Na₄TlI₅ (Immm, No. 71) by PBEsol => orientationally averaged effective hole mass (harmonic average) 0.592 mₑ, isotropic shear modulus μ (Hill approximation) 8.26 GPa, VRH Young's modulus 21.32 GPa, Poisson's ratio (Hill) 0.291, isotropic aggregate V_P 2.509 km/s
Cs₂BaCd₂Te₄ (C2/m, No. 12) by PBEsol (remark: doubtful) => orientationally averaged effective hole mass (harmonic average) 0.660 mₑ